DFT results

pristine monoclinic HfO₂(1̄11), C atom (bonded to 3 H and Si; one of 6 alike) of intact adsorbed SiMe3(NHSiMe3), areal coverage of 0.76 per square nanometer by HSE06 ΔSCF on r²SCAN+rVV10 geometries (remark: not checked against measurements; at best metastable, as a reacted form is lower) => core-level C 1s binding-energy shift (relative to C bonded to 3 H and Si in gaseous SiMe3(NHSiMe3)) 0.27 eV